At the scalar-relativistic Hartree-Fock level, a two-atom system of uncharged Cr and I in free space (head-on impact, CM-frame energies, lowest electronic state obtained) (remark: not checked against measurements) shows a turning-point distance for a collision energy of 1000 eV of 0.618 Å and a turning-point distance for a collision energy of 3000 eV of 0.4386 Å.

At the scalar-relativistic PBE0 level, a two-atom system of uncharged Ar and Tc in free space (head-on impact, CM-frame energies, lowest electronic state obtained) (remark: not checked against measurements) shows a turning-point distance for a collision energy of 1 eV of 2.272 Å, a turning-point distance for a collision energy of 3 eV of 1.956 Å, a turning-point distance for a collision energy of 10 eV of 1.616 Å, a turning-point distance for a collision energy of 30 eV of 1.335 Å, a turning-point distance for a collision energy of 100 eV of 1.038 Å and a turning-point distance for a collision energy of 300 eV of 0.804 Å.

At the scalar-relativistic PBE0 level, a two-atom system of uncharged Be and Y in free space (head-on impact, CM-frame energies, lowest electronic state obtained) (remark: not checked against measurements) shows a turning-point distance for a collision energy of 1000 eV of 0.3469 Å and a turning-point distance for a collision energy of 3000 eV of 0.2034 Å.

According to scalar-relativistic CCSD(T), a two-atom system of uncharged Na and Y in free space (head-on impact, CM-frame energies, lowest electronic state obtained) (remark: not checked against measurements) has a turning-point distance for a collision energy of 1000 eV of 0.481 Å and a turning-point distance for a collision energy of 3000 eV of 0.3134 Å.

According to scalar-relativistic r2SCAN, a two-atom system of uncharged S and La in free space (head-on impact, CM-frame energies, lowest electronic state obtained) (remark: not checked against measurements) has a turning-point distance for a collision energy of 300 eV of 0.837 Å, a turning-point distance for a collision energy of 1000 eV of 0.581 Å and a turning-point distance for a collision energy of 3000 eV of 0.3944 Å.

At the scalar-relativistic Hartree-Fock level, a two-atom system of uncharged Ge and Nb in free space (head-on impact, CM-frame energies, lowest electronic state obtained) (remark: not checked against measurements) shows a turning-point distance for a collision energy of 1 eV of 2.057 Å, a turning-point distance for a collision energy of 3 eV of 1.907 Å, a turning-point distance for a collision energy of 10 eV of 1.655 Å, a turning-point distance for a collision energy of 30 eV of 1.398 Å, a turning-point distance for a collision energy of 100 eV of 1.105 Å and a turning-point distance for a collision energy of 300 eV of 0.847 Å.

At the scalar-relativistic r2SCAN level, a two-atom system of uncharged As and Cd in free space (head-on impact, CM-frame energies, lowest electronic state obtained) (remark: not checked against measurements) shows a turning-point distance for a collision energy of 1000 eV of 0.645 Å and a turning-point distance for a collision energy of 3000 eV of 0.4622 Å.

At the scalar-relativistic LDA level, an isolated pair of neutral As and Sr atoms (lowest electronic state found, head-on collision, by centre-of-mass energy) (remark: not checked against measurements) shows a turning-point distance for a collision energy of 1000 eV of 0.616 Å and a turning-point distance for a collision energy of 3000 eV of 0.433 Å.

According to scalar-relativistic r2SCAN, a two-atom system of uncharged Na and Au in free space (head-on impact, CM-frame energies, lowest electronic state obtained) (remark: not checked against measurements) has a turning-point distance for a collision energy of 1 eV of 1.824 Å, a turning-point distance for a collision energy of 3 eV of 1.719 Å, a turning-point distance for a collision energy of 10 eV of 1.520 Å, a turning-point distance for a collision energy of 30 eV of 1.285 Å, a turning-point distance for a collision energy of 100 eV of 1.013 Å and a turning-point distance for a collision energy of 300 eV of 0.771 Å.

At the scalar-relativistic MP2 level, an isolated pair of neutral Sn and Te atoms (lowest electronic state found, head-on collision, by centre-of-mass energy) (remark: not checked against measurements) shows a turning-point distance for a collision energy of 1 eV of 1.961 Å, a turning-point distance for a collision energy of 3 eV of 1.896 Å, a turning-point distance for a collision energy of 10 eV of 1.744 Å, a turning-point distance for a collision energy of 30 eV of 1.528 Å, a turning-point distance for a collision energy of 100 eV of 1.248 Å and a turning-point distance for a collision energy of 300 eV of 1.001 Å.

According to scalar-relativistic r2SCAN, a two-atom system of uncharged La and Os in free space (head-on impact, CM-frame energies, lowest electronic state obtained) (remark: not checked against measurements; r2SCAN's free La atom has a configuration that isn't the lowest in CCSD(T); lacks spin-orbit coupling, which matters here) has a turning-point distance for a collision energy of 1 eV of 1.726 Å, a turning-point distance for a collision energy of 3 eV of 1.689 Å, a turning-point distance for a collision energy of 10 eV of 1.596 Å, a turning-point distance for a collision energy of 30 eV of 1.447 Å, a turning-point distance for a collision energy of 100 eV of 1.229 Å and a turning-point distance for a collision energy of 300 eV of 1.009 Å.

According to scalar-relativistic LDA, a two-atom system of uncharged Rh and Pb in free space (head-on impact, CM-frame energies, lowest electronic state obtained) (remark: not checked against measurements) has a turning-point distance for a collision energy of 1000 eV of 0.753 Å and a turning-point distance for a collision energy of 3000 eV of 0.553 Å.

According to scalar-relativistic LDA, an isolated neutral Cu–Cu atom pair (head-on impact, CM-frame energies, lowest electronic state obtained) (remark: not checked against measurements) has a turning-point distance for a collision energy of 1000 eV of 0.536 Å and a turning-point distance for a collision energy of 3000 eV of 0.3828 Å.

According to scalar-relativistic PBE0, a two-atom system of uncharged Al and Rb in free space (head-on impact, CM-frame energies, lowest electronic state obtained) (remark: not checked against measurements) has a turning-point distance for a collision energy of 1000 eV of 0.501 Å and a turning-point distance for a collision energy of 3000 eV of 0.3266 Å.

At the scalar-relativistic LDA level, a two-atom system of uncharged Ar and Ge in free space (head-on impact, CM-frame energies, lowest electronic state obtained) (remark: not checked against measurements) shows a turning-point distance for a collision energy of 1000 eV of 0.517 Å and a turning-point distance for a collision energy of 3000 eV of 0.3444 Å.

According to scalar-relativistic r2SCAN, a two-atom system of uncharged Sb and Bi in free space (head-on impact, CM-frame energies, lowest electronic state obtained) (remark: not checked against measurements; lacks spin-orbit coupling, which matters here) has a turning-point distance for a collision energy of 1 eV of 2.085 Å, a turning-point distance for a collision energy of 3 eV of 2.001 Å, a turning-point distance for a collision energy of 10 eV of 1.826 Å, a turning-point distance for a collision energy of 30 eV of 1.594 Å and a turning-point distance for a collision energy of 100 eV of 1.305 Å.